formula & symmetry & system & functional & remark & substitution energy [eV] \\
\hline
rhenium arsenide Re$_3$As$_7$ & Im$\bar{3}$m & Ge$_{\mathrm{As}}$ (next to 1 As and 3 Re), 1 in every 28 substituted & HSE06 & doubtful: it includes the strain energy of another functional's geometry & -0.76 \\
Ti$_2$GaC MAX phase & - & substitutional vanadium impurity at the Ti site, 1 in every 16 substituted & r2SCAN & - & 0.46 \\
B2 TiCo & - & Sb$_{\mathrm{Ti}}$, 1 in every 16 substituted & PBEsol & - & 0.40 \\
Cd4ZnSeTe4 & I-4m2 & In substituting for Cd (next to 4 Te), 1 in 20 & vdW-DF3-opt2 & doubtful: it includes the strain energy of another functional's geometry & 0.73 \\
enargite-type copper selenophosphate & - & Pb$_{\mathrm{Cu}}$ (site 1 of 2), 1 in every 12 substituted & HSE06 & doubtful: it includes the strain energy of another functional's geometry & 1.28 \\
Mg6CoSn2 & P-62m & Al substituting for Mg (13-fold site), 1 in 18 & HSE06 & doubtful: it includes the strain energy of another functional's geometry & 0.24 \\
RbSSe2Sn & P-1 & Cl_Se center (5-fold site), 1 of 12 replaced & LDA & doubtful: it includes the strain energy of another functional's geometry & -0.47 \\
intermetallic Ru$_2$NiAg & Cmmm & Ir$_{\mathrm{Ru}}$, 1 in every 18 substituted & r2SCAN & - & -0.22 \\
calcium rhodium silver nitride Ca$_2$RhAgN & P4/mmm & Cd$_{\mathrm{Ca}}$, 1 in every 12 substituted & r2SCAN+D3(BJ)-ATM & - & 2.09 \\
Cd$_2$Hg$_2$Se$_3$Te & P3m1 & As$_{\mathrm{Se}}$ (next to 1 Cd and 3 Hg), 1 in every 12 substituted & PBEsol & - & 1.28 \\
vanadium selenide V$_5$Se$_4$ & I4/m & Sb$_{\mathrm{V}}$ (12-fold site), 1 in every 15 substituted & PET-OMat-S (machine-learned potential) & - & 2.54 \\
intermetallic YIrZn & P31m & Gd$_{\mathrm{Y}}$, 1 in every 9 substituted & r2SCAN & - & 0.17 \\
PtCu2Zn3 & P-3m1 & Hg substituting for Zn (next to 7 Cu, 1 Pt and 6 Zn), 1 in 18 & MS0 & doubtful: it includes the strain energy of another functional's geometry & 0.69 \\
ordered ScP$_{0.5}$As$_{0.5}$ & R$\bar{3}$m & Sb$_{\mathrm{P}}$, 1 in every 13 substituted & optPBE-vdW & doubtful: it includes the strain energy of another functional's geometry & 1.61 \\
CdZnO2 & I-42d & Ga substituting for Zn, 1 in 8 & PBEsol & - & -1.27 \\
lanthanum iridium platinum silicide La$_2$IrPt$_3$Si$_4$ & P$\bar{4}$m2 & Ga$_{\mathrm{Pt}}$ (4-fold site), 1 in every 12 substituted & r2SCAN & - & 1.52 \\
quadruple perovskite EuCu$_3$Mn$_4$O$_{12}$ & - & Ga$_{\mathrm{Mn}}$, 1 in every 8 substituted & r2SCAN & not the ground state; doubtful & 0.14 \\
intermetallic Ti$_5$TaIr$_2$ & P$\bar{4}$m2 & Ru$_{\mathrm{Ir}}$, 1 in every 8 substituted & HSE06 & - & 1.32 \\
intermetallic TaIr & Pmma & Hf$_{\mathrm{Ta}}$ (site 1 of 2), 1 in every 12 substituted & HSE06 & - & -0.26 \\
rubidium chloride RbCl$_2$ & I4/mmm & Se$_{\mathrm{Cl}}$ (6-fold site), 1 in every 20 substituted & LDA & doubtful: it includes the strain energy of another functional's geometry & 2.70 \\
ordered Ge$_{3.5}$Si$_{3.5}$C & P1 & O$_{\mathrm{C}}$ (next to 4 Si), 1 in every 4 substituted & PBEsol & - & -3.37 \\
intermetallic Ru$_3$CoAl$_4$ & P4/mmm & Fe$_{\mathrm{Co}}$, 1 in every 4 substituted & r2SCAN & - & 0.87 \\
intermetallic Ba$_2$AuSn$_3$ & Fmmm & Pt$_{\mathrm{Au}}$, 1 in every 4 substituted & HSE06 & - & -0.42 \\
intermetallic YRhAu$_2$ & P4/mmm & Lu$_{\mathrm{Y}}$, 1 in every 8 substituted & HSE06 & - & -0.09 \\